Crystal & Case & Functional & Remark & Transition-state energy relative to that on the clean surface, both referenced to the gas phase [eV] \\
\hline
reaction Ru(Me-amd)2(CO)2* → Ru(CH3NC(CH3)NCH2)(Me-amd)(CO)2* + H* on Ru(0001) precovered with 10.1 H per nm² & 1.59 nm² cell, Me-amd: N,N'-dimethylacetamidinate & optB88-vdW//rev-vdW-DF2 & the same calculation in rev-vdW-DF2 missed its lab check on clean surfaces' barriers; the search may have missed a lower arrangement of the layer; it binds differently on the clean surface & 0.77 \\
splitting of an adsorbed H$_2$ molecule into 2 H adatoms on F-precovered Mo(321), F coverage 10.8 nm⁻² & simulation cell of 1.11 nm² in the surface plane & optB88-vdW//rev-vdW-DF2 & the same calculation in rev-vdW-DF2 missed its lab check on clean surfaces' barriers; it binds differently on the clean surface & 0.78 \\